DFT results

GaAs(110) on Ca2SnO4(010), fit 2 by r2SCAN+rVV10 -> work of separation W_sep 1.56 J m⁻², closest atomic contact across the interface 1.90 Å, interface dipole potential step ΔV -0.0986 eV
Ga2AsP(100) [zincblende (110)] on GaP(110) by r2SCAN+rVV10 -> work of separation W_sep 2.13 J m⁻², closest atomic contact across the interface 2.34 Å, interface dipole potential step ΔV -0.0299 eV
SiO2(110) (I-42d) on ZnP2(001) by r2SCAN+rVV10 -> work of separation W_sep 1.79 J m⁻², closest atomic contact across the interface 1.95 Å, interface dipole potential step ΔV 2.41 eV
Os(10-11) on NiSi(011), fit 4 by r2SCAN+rVV10 -> work of separation W_sep 4.57 J m⁻², closest atomic contact across the interface 2.28 Å, V_CPD 0.699 eV
hexagonal Co(0001) on CdCl2(0001), fit 2 by r2SCAN+rVV10 (remark: this method failed a lab check: work of separation) -> work of separation W_sep 0.333 J m⁻²
Fe4N(110) on MgPd(110) by r2SCAN+rVV10 -> work of separation W_sep 2.50 J m⁻², closest atomic contact across the interface 2.50 Å, V_CPD -0.0883 eV
P63/mmc TaS2(0001) on Fm-3m Co2FeAl(100) by r2SCAN+rVV10 -> work of separation W_sep 2.51 J m⁻², closest atomic contact across the interface 2.15 Å, V_CPD 1.91 eV
HfSiS(001) on LiH(100) by r2SCAN+rVV10 (remark: this method failed a lab check: work of separation) -> work of separation W_sep 0.286 J m⁻²
LiF(100) on BeO2H2(001) by r2SCAN+rVV10 -> work of separation W_sep 0.352 J m⁻², closest atomic contact across the interface 1.64 Å, interface dipole potential step ΔV -1.01 eV
R-3c AlF3(01-12) on R-3c Al2O3(01-12) by r2SCAN+rVV10 -> work of separation W_sep 1.53 J m⁻², closest atomic contact across the interface 1.72 Å, interface dipole potential step ΔV 3.14 eV
Pt(111) on YAlO3(110), fit 3 by r2SCAN+rVV10 (remark: this method failed a lab check: work of separation) -> work of separation W_sep 1.33 J m⁻²
CaSe(100) on CuCrO2(1-102) by r2SCAN+rVV10 -> work of separation W_sep 0.637 J m⁻², closest atomic contact across the interface 2.60 Å, interface dipole potential step ΔV -0.439 eV